Computed values

* diamond cubic Si (Fd-3m), C on Si's site next to S on Si's site, charge +1, spin 1/2, about C3v symmetry, nucleus: Si with 4 Si at 2.35 to 2.37 Å, 3.37 Å from the atom with the most spin, mean of 3 alike: DD-PBE0 on HSE06 geometries (remark: sensitive to the k-mesh) net spin within the atom's Voronoi cell 0.043 electrons